At the PET-OMat-S (machine-learned potential) level, W₂Ta₄CN₅ [Pm, monoclinic] shows a G_VRH of 163.7 GPa, a polycrystalline Young's modulus (Hill) of 419.4 GPa and an ω_max(Γ) of the simulation cell of 715.4 cm⁻¹. According to PET-OMat-S (machine-learned potential), In2Ga3P2As3 [Cm] has a G_VRH of 34.84 GPa, a polycrystalline Young's modulus (Hill) of 87.26 GPa, an ω_max(Γ) of the simulation cell of 336.9 cm⁻¹, a mixing enthalpy with respect to Imm2 Ga₅P₂As₃ and Imm2 In₅P₂As₃ of 13.16 meV atom⁻¹, a Hill-averaged Poisson ratio of 0.252 and a H_V (empirical estimate) of 5.261 GPa. At the MACE-MPA-0 (machine-learned potential) level, NbTaNa₂O₆ [P4/mmm, tetragonal] shows a G_VRH of 99.75 GPa, a polycrystalline Young's modulus (Hill) of 253.1 GPa, an elastic modulus C11 of 307.6 GPa, an elastic modulus C12 of 162.3 GPa, an elastic modulus C13 of 77.02 GPa and an elastic modulus C33 of 392.4 GPa. At the MACE-MPA-0 (machine-learned potential) level, PdPt₃Co₄ [Cmmm, orthorhombic] shows a G_VRH of 104.3 GPa, a polycrystalline Young's modulus (Hill) of 269.5 GPa and a Hill-averaged Poisson ratio of 0.292. According to PET-OMat-S (machine-learned potential), In₂AuCu₂Ag₃ [Pmm2, orthorhombic] has a G_VRH of 15.58 GPa, a polycrystalline Young's modulus (Hill) of 43.67 GPa, an ω_max(Γ) of the simulation cell of 185.6 cm⁻¹, a mixing enthalpy with respect to Pmm2 Ag₃Cu₃In₂ and Pmm2 Ag₃Au₃In₂ of 0.465 meV atom⁻¹, a Hill-averaged Poisson ratio of 0.402 and an aggregate compressional wave velocity V_P of 3.064 km s⁻¹. At the PET-OMAD-S+D3(BJ) (machine-learned potential) level, Zn₂MgS₂Se [P3m1, trigonal] shows a G_VRH of 23.21 GPa, a polycrystalline Young's modulus (Hill) of 62.54 GPa, an elastic modulus C11 of 107.9 GPa, an elastic modulus C12 of 51.07 GPa, an elastic modulus C13 of 43.89 GPa and an elastic modulus C33 of 119.5 GPa. According to r²SCAN+rVV10, WMo₂O₉ [Cmmm, orthorhombic] has a G_VRH of 115.4 GPa, a polycrystalline Young's modulus (Hill) of 286.3 GPa, an ω_max(Γ) of the simulation cell of 965.5 cm⁻¹, a Hill-averaged Poisson ratio of 0.240, an aggregate compressional wave velocity V_P of 8.341 km s⁻¹ and a transverse elastic wave velocity in the polycrystal of 4.878 km s⁻¹. At the MACE-MPA-0 (machine-learned potential) level, AlInO₃ [Cc, monoclinic] shows a G_VRH of 38.46 GPa, a polycrystalline Young's modulus (Hill) of 99.92 GPa, a Hill-averaged Poisson ratio of 0.299, an aggregate compressional wave velocity V_P of 5.747 km s⁻¹, a transverse elastic wave velocity in the polycrystal of 3.078 km s⁻¹ and an elastic-constant Debye temperature T_D of 410.3 K.